compound	case	method	remark	lowest unoccupied level of the slab (after the step, with any gaseous product gone, relative to vacuum) [eV]
(0001)-oriented beta-Si3N4 with surface concentrations of 6.0 NH2/nm2 and 6.0 NH/nm2	reaction N-H* + SnMe4 → N-SnMe3* + CH4 (first ligand exchange), 1.50 nm² surface cell	HSE06-D3(BJ)//r2SCAN+rVV10	-	-0.85
Ge(111), with one H on each top Ge atom	etch step (*Ge)SiH2(OH) + HCl(g) → *GeH + SiH2Cl(OH)(g) (HCl breaking the last Si-Ge back bond), 1.25 nm² cell	HSE06-D3(BJ)//r2SCAN+rVV10	its k-points omit Γ, so the gap may be too wide	-3.06
monoclinic-phase ZrO2(001) hydroxylated to 7.5 bridging OH per nm²	etch step *Zr + *OH + HF(g) + H2O(g) → *Zr-F + H2O(g) + H2O(g) (HF turning OH into H2O, with H2O as the proton's relay), 1.07 nm² supercell	HSE06-D3(BJ)//r2SCAN+rVV10	-	-2.47
Si(110) with all other surface sites terminated by H	reaction CH3* + H* → CH4(g) (recombinative desorption) at two top atoms that face each other across a trough (Si-CH3 and Ge-H), 1.25 nm² surface cell	r2SCAN+rVV10	its k-points omit Γ, so the gap may be too wide	-4.04
Si(100)-(2×1), with one NH2 and one H on each dimer, and every NH2 on the same side of the row	reaction N-H* + Ti(NMe2)4 → N-Ti(NMe2)3* + HNMe2 (first ligand exchange), 1.18 nm² cell	r2SCAN+rVV10	its k-points omit Γ, so the gap may be too wide	-2.54